Computed values

## non-crystalline In2O3, O atom (bonded to 4 In; 3.53 Å from the defect) at interstitial H (charge -1; as a hydroxyl; nearest metals In at 2.9 Å, In at 2.9 Å, In at 2.9 Å, In at 3.0 Å and In at 3.0 Å)
HSE06 on r²SCAN geometries results
remark: such values missed their lab check; a learned potential made the glass; it may ionize in a larger cell; metals trap two of the electrons, and in HSE06 such forms are almost never as stable as charge +1; includes a lasting rearrangement of the glass
¹⁷O NMR quadrupolar coupling parameter C_Q: -2.13 MHz

## polar Pca2₁ phase of Hf0.5Zr0.5O2 with 3.12 cat.% C, stress-free, one quasi-random Zr16Hf15CO64 cell
r²SCAN results
remark: not checked against measurements
ε∞ (mean): 4.80

## ScNiC2 (No. 129), r2SCAN structure
HSE results
Sharvin conductance per unit area through the (001) plane: 0.540 ×10¹⁵ S/m²
Sharvin conductance per unit area through the (100) plane: 0.511 ×10¹⁵ S/m²
Sharvin conductance per unit area through the (110) plane: 0.542 ×10¹⁵ S/m²
Sharvin conductance per unit area through the (101) plane: 0.524 ×10¹⁵ S/m²
Sharvin conductance per unit area through the (111) plane: 0.541 ×10¹⁵ S/m²

## gaseous AsH2(OMe)
PBE0-D3(BJ) results
R(As-H), central atom-ligand: 1.535 Å
R(As-O), central atom-ligand: 1.784 Å
central As atomic charge from intrinsic atomic orbitals: 0.51 e
QTAIM atomic charge q(As) at the central atom: 1.18 e